DFT results

cubic Mo4 Na3 O12 Sr1 in #229 / r2SCAN / E_f -2.31 eV atom⁻¹
As1 In1 / r2SCAN+rVV10 / E_f -0.36 eV atom⁻¹; vs experiment: formation enthalpy -58.6 kJ/mol (298 K)
trigonal Eu2 H6 Mg1 in #164 / r2SCAN / E_f -0.55 eV atom⁻¹
tetragonal Eu1 Li1 N1 in #131 / r2SCAN / E_f -0.77 eV atom⁻¹
Ga1 P1 / r2SCAN / E_f -0.53 eV atom⁻¹; vs experiment: formation enthalpy -102.5 kJ/mol (cubic, 298 K)
orthorhombic Mg1 O3 Zn2 in #44 / r2SCAN / E_f -2.04 eV atom⁻¹